- bare W(110), reaction Hf(NMe2)4 → Hf(NMe2)3* + NMe2* (Hf(NMe2)4 = tetrakis(dimethylamido)hafnium) at a full inhibitor layer of benzoic acid (bound by PhCOOH → C7H5O2* + ½ H2; 2.0 per nm²), 1.48 nm² cell, gas at 10 Pa: transition-state theory on r2SCAN+rVV10 (remark: not checked against measurements; the inhibitors move aside, over an unknown barrier; with estimated vibrations) log10 of the net rate per site in s⁻¹, ignoring competing reactions (150 °C) -23.6, log10 of the net rate per site in s⁻¹, ignoring competing reactions (250 °C) -20.4, log10 of the net rate per site in s⁻¹, ignoring competing reactions (350 °C) -18.2
- amorphous Si2N2O with 1.7 NH2, 3.4 OH and 3.4 NH per nm², reaction N-H* + Ru(EtCp)2 → N-Ru(EtCp)* + EtCpH (Ru(EtCp)2 = bis(ethylcyclopentadienyl)ruthenium) at a full inhibitor layer of (dimethylamino)trimethylsilane (bound by SiMe3(NMe2) + H* → SiC3H9* + C2H7N; 2.5 per nm²), 1.18 nm² cell: ωB97M-V//r2SCAN+rVV10 (remark: not checked against measurements; its edge-sharing tetrahedra may be unusually reactive; one patch of a glass that a learned potential made; the slab has a lower form) reaction energy (from the separated reactants to the adsorbed products) 2.45 eV, reaction energy (from the separated reactants to the separated products) 2.84 eV
- bare (111) face of iridium, reaction HfCp(NMe2)3 → Hf(NMe2)3* + C5H5* (HfCp(NMe2)3 = (cyclopentadienyl)tris(dimethylamido)hafnium), 1.02 nm² periodic slab model: optB88-vdW//r2SCAN+rVV10 (remark: not checked against measurements) reaction energy (from the separated reactants to the adsorbed products) -2.84 eV
- a-HfO₂ with 6.7 F/nm², MoCl5 adsorbed on a full inhibitor layer of butanethiol (bound by BuSH + F* → C4H9S* + HF; 4.2 per nm²), 1.19 nm² periodic slab model: r2SCAN+rVV10 (remark: one patch of a glass that a learned potential made; the slab has a lower form) shortest distance from the molecule's Cl to an inhibitor's H 2.75 Å, height of the precursor's Mo above the undisturbed layer's top heavy atom 0.1 Å, net Bader charge of the adsorbed molecule -0.22 e
- 0.25 ML O(hcp)/Ru(0001) in the (2×2) phase, reaction Hf(NMe2)4 → C8H23HfN4* + H* (by C-H scission, on the surface's metal atoms; Hf(NMe2)4 = tetrakis(dimethylamido)hafnium) at a full inhibitor layer of (dimethylamino)trimethylsilane (bound by SiMe3(NMe2) → SiC3H9* + C2H6N*; 1.1 per nm²), 1.76 nm² periodic slab model: r2SCAN+rVV10 (remark: the inhibitors move aside, over an unknown barrier) reacting C-H distance at the transition state 1.65 Å, reacting H-Ru distance at the transition state 2.05 Å, reacting C-Ru distance at the transition state 3.68 Å
- bare TiN(100), full inhibitor layer of (dimethylamino)dimethyl(3,3,3-trifluoropropyl)silane (bound by SiMe2(C2H4CF3)(NMe2) → SiC7H15NF3* + ½ H2), 1.78 nm² cell, 1.7 molecules per nm²: RPBE//r2SCAN+rVV10 (remark: r2SCAN+rVV10 missed its lab check on layers' densities and losses; this layer may not form) mean reaction energy per molecule 1.45 eV
- amorphous SiO₂ with 4.1 OH/nm², reaction O-H* + RuO4 → O-RuO3(OH)* at a full inhibitor layer of (dimethylamino)dimethyl(octyl)silane (bound by SiMe2(nOct)(NMe2) + H* → SiC10H23* + C2H7N; 2.8 per nm²), 1.45 nm² periodic slab model: optB88-vdW//r2SCAN+rVV10 (remark: not checked against measurements; an unconfirmed saddle; one patch of a glass that a learned potential made; the slab has a lower form) transition-state energy (relative to the separated reactants) 1.24 eV, activation barrier (from the adsorbed state) 1.92 eV, shift of the transition-state energy by the inhibitor (inhibited less uninhibited surface, each at its best site) 0.71 eV
- bare Co(0001), dicarbonyl(cyclopentadienyl)(ethyl)ruthenium adsorbed, 0.84 nm² cell, gas at 10 Pa: transition-state theory on optB88-vdW//r2SCAN+rVV10 (remark: not checked against measurements) log10 of the equilibrium fractional coverage by the intact molecule, ignoring reactions (250 °C) 0.0
- bare (111) face of copper, reaction [C5H4N]* + HfCp2Me2 → Me* + [C5H4N]Hf(C5H5)2Me* (HfCp2Me2 = bis(cyclopentadienyl)dimethylhafnium) at a full inhibitor layer of pyridine (bound by pyridine → C5H4N* + ½ H2; 4.7 per nm²), less one molecule per cell,, 1.48 nm² periodic slab model: rev-vdW-DF2//r2SCAN+rVV10 (remark: not checked against measurements) reaction energy (from the separated reactants to the adsorbed products) 1.21 eV
- Si(100)-(2×1), with one H on each dimer atom, carrying the product of Mo(MeCp)(CO)2(NO) → Mo(MeCp)(CO)(NO)* + CO, H2 adsorbed, 1.18 nm² periodic slab model: transition-state theory on rev-vdW-DF2//r2SCAN+rVV10 (remark: not checked against measurements) log10 of the rate constant of molecular desorption in s⁻¹ (150 °C) 12.1, log10 of the rate constant of molecular desorption in s⁻¹ (250 °C) 12.1, log10 of the rate constant of molecular desorption in s⁻¹ (350 °C) 12.0, log10 of the rate constant of molecular desorption in s⁻¹ (450 °C) 12.0
- amorphous MoO3 with 4.1 OH per nm² (a model of molybdenum's native oxide), carrying the product of MoOCl4 → MoOCl3* + Cl*, reaction MoOCl3* + H2 → MoHCl3(OH)*, 1.46 nm² cell: r2SCAN+rVV10 (remark: not checked against measurements; one patch of a glass that a learned potential made; the precursor's own reaction is doubtful) activation barrier (from the adsorbed state) 2.20 eV, transition-state energy (relative to the separated reactants) 2.18 eV, reaction energy (from the separated reactants to the adsorbed products) 1.06 eV
- bare Mo(110), reaction C8H17S* → C8H16 + SH* at a full inhibitor layer of 1-octanethiol (bound by OctSH → C8H17S* + ½ H2; 5.9 per nm²), 1.54 nm² cell: transition-state theory on optB88-vdW//r2SCAN+rVV10 (remark: r2SCAN+rVV10 missed its lab check on layers' densities and losses; with estimated vibrations) Arrhenius activation energy of desorption of the gaseous product (250 °C) 1.06 eV, log10 of the rate constant of desorption of the gaseous product in s⁻¹ (250 °C) 8.1
- amorphous Si3N4 with 4.3 NH2 and 4.3 NH per nm², carrying the product of N-H* + Ru(acac)2(CO)2 → N-Ru(acac)(CO)2* + Hacac, H2 adsorbed, 2.33 nm² cell: transition-state theory on r2SCAN+rVV10 (remark: not checked against measurements; one patch of a glass that a learned potential made; the precursor's own reaction is doubtful; the slab has a lower form) Arrhenius activation energy of molecular desorption (250 °C) 0.36 eV, log10 of the prefactor of molecular desorption in s⁻¹ (250 °C) 15.3, log10 of the rate constant of molecular desorption in s⁻¹ (150 °C) 11.1, log10 of the rate constant of molecular desorption in s⁻¹ (250 °C) 11.9, log10 of the rate constant of molecular desorption in s⁻¹ (350 °C) 12.4, log10 of the rate constant of molecular desorption in s⁻¹ (450 °C) 12.8
- wurtzite CoO(0001) with 5.7 bridging OH per nm² (a model of cobalt's native oxide), MoCl5 adsorbed on a full inhibitor layer of 3-hexyne (bound by hexyne + H* → C6H11*; 2.8 per nm²), 1.40 nm² cell: r2SCAN+rVV10 (remark: not checked against measurements; the adsorbed precursor is ionized, so this holds only at about one per cell) molecular adsorption energy (negative if bound) -1.14 eV
- bare (111) face of platinum, reaction [C5H4N]* + Hf(NMe2)4 → NMe2* + [C5H4N]Hf(NMe2)3* (Hf(NMe2)4 = tetrakis(dimethylamido)hafnium) at a full inhibitor layer of pyridine (bound by pyridine → C5H4N* + ½ H2; 4.2 per nm²), 1.67 nm² supercell, gas pressure 10 Pa: transition-state theory on rev-vdW-DF2//r2SCAN+rVV10 (remark: not checked against measurements; from a constrained structure, not a true saddle; with estimated vibrations) log10 of the rate constant of the reaction from the adsorbed state in s⁻¹ (250 °C) -26.3
- Ge(100)-(2×1), with one H on each dimer atom, tricarbonyl(trimethylenemethane)ruthenium adsorbed, 1.28 nm² cell, gas at 10 Pa: transition-state theory on optB88-vdW//r2SCAN+rVV10 (remark: not checked against measurements) log10 of the equilibrium fractional coverage by the intact molecule, ignoring reactions (250 °C) -8.7